At the r2SCAN+rVV10//rev-vdW-DF2 level, oxygen atom transfer from the adsorbed CH(O)CHCHCHCH ring to the Ru(10-15) surface to leave adsorbed Cp (remark: not checked against measurements) shows a ΔE_rxn (species adsorbed separately) of -1.57 eV.
At the optB88-vdW//rev-vdW-DF2 level, the elementary step *Al(CH3)2 + *MoOCl3 → *Al(CH3)2Cl + *MoOCl2 on the Mo(110) surface (remark: this method puts whole depositions too far uphill) shows a ΔE_rxn (species adsorbed separately) of 0.01 eV.